Computed values

Q: What does ωB97M-V/SMD//B3LYP-D4 with no outer waters give for the [Ga(C10H13N2O8)(H2O)] species in an aqueous medium (octahedral, singlet, ligand bound by 2 amine N and 3 carboxyl O, protonated at carboxyl O; ligand, in any protonation state: ethylenediaminetetraacetate)?
A: The IAO partial charge of Ga is 1.22 e, the intrinsic atomic orbital charge on the ethylenediaminetetraacetate ligand is -1.39 e, the sum of IAO atomic charges over the coordinated water molecule is 0.17 e and the highest IAO charge on any H atom is 0.441 e.